Simulation summary

Calculations on C7H13ClOPdS (P-1) with r2SCAN+rVV10 yield an average Bader charge of Pd of 0.46 e, an average Bader charge of H of 0.05 e, an average Bader charge of C of 0.08 e, an average Bader charge of O of -1.22 e, an average Bader charge of S of 0.09 e and an average Bader charge of Cl of -0.54 e.
Calculations on Br4 Ce1 Ra1 (#15) with HSE yield a theoretical smallest direct band-gap energy E_g,dir of 0.98 eV.
With r²SCAN, we obtain for Ba2 Ga2 Zn1 (#71) an imaginary part of the interband dielectric function at 0.5 eV of 31, an imaginary part of the interband dielectric function at 0.75 eV of 18, an imaginary part of the interband dielectric function at 1 eV of 16, an imaginary part of the interband dielectric function at 1.25 eV of 15, an imaginary part of the interband dielectric function at 1.5 eV of 14 and an imaginary part of the interband dielectric function at 2 eV of 14.
With r²SCAN, we obtain for TiPd3Au4 (Immm) an average Bader charge of Ti of 1.63 e, an average Bader charge of Pd of -0.24 e and an average Bader charge of Au of -0.23 e.